Computed values

PBE+D3(BJ) run on ordered Sn0.5GeSi1.5N4 (space group Pm), under uniaxial strain of -2% in the [001] direction finished: calculated minimum direct energy gap = 2.756 eV
DFT-PBE run on ZrTa3Si4 (space group Pmm2) finished: cell length a = 3.446 angstrom, cell length b = 7.883 angstrom, cell parameter along the c axis = 4.893 angstrom, theoretical density = 9.325 g/cc, ⟨d_NN⟩ = 2.659 angstrom